{"formula": "indium zinc oxide (amorphous, 1 In per 2 Zn)", "case": "O atom (neighbours Zn at 1.97 Å (which has 4 O), Zn at 2.04 Å (4 O), Zn at 2.04 Å (4 O), In at 2.26 Å (5 O); 2.97 Å from the defect) at an O vacancy with one H 2.4 Å away (charge 0; as H on metal; the missing O was bonded to 2 In and 1 Zn; the metals nearest to the vacant site are In at 1.8 Å, Zn at 1.8 Å, In at 2.4 Å, In at 3.1 Å and Zn at 3.7 Å)", "xc": "r2SCAN meta-GGA", "remark": "not checked against measurements; a learned potential made the glass; this form is never the stable one in HSE06", "isotropic ¹⁷O hyperfine coupling [MHz]": -41.5, "principal ¹⁷O hyperfine value (smallest in size) [MHz]": -27.0, "principal ¹⁷O hyperfine value (middle in size) [MHz]": -27.2, "principal ¹⁷O hyperfine value (largest in size) [MHz]": -70.3}